Computed values

Q: What does r²SCAN ΔSCF give for an In atom (neighbours O at 2.11, 2.16, 2.17, 2.23, 2.39 and 2.41 Å; nearest metal Ga at 3.06 Å; 3.08 Å from the defect) at interstitial H (charge +1; as a hydroxyl; nearest metals Ga at 2.5 Å, In at 2.6 Å, In at 2.8 Å, In at 3.1 Å and In at 3.3 Å) in amorphous mixed oxide of indium, gallium and zinc in the atomic proportions 3:2:1 (remark: not checked against measurements; a learned potential made the glass; without the cell's charged background, about 0.2 eV higher per unit of positive charge)?
A: The core-level In 3d binding-energy shift (relative to its element's mean in the defect-free film) is 0.63 eV.

Task: estimate the LAK ΔSCF on r²SCAN geometries result for an In atom (with a share of the trapped electrons; neighbours O at 2.14, 2.26, 2.31 and 2.35 Å; nearest metal In at 3.37 Å; 4.13 Å from the defect) at interstitial H (charge -1; as a hydroxyl; nearest metals Zn at 2.3 Å, In at 2.6 Å, In at 2.6 Å, Zn at 2.9 Å and In at 3.0 Å) in amorphous mixed oxide of indium, gallium and zinc in the atomic proportions 4:1:1 (remark: not checked against measurements; a learned potential made the glass; it may ionize in a larger cell; metals trap two of the electrons, and in HSE06 such forms are almost never as stable as charge +1; without the cell's charged background, about 0.2 eV higher per unit of positive charge).
Answer: core-level In 3d binding-energy shift (relative to its element's mean in the defect-free film) -0.92 eV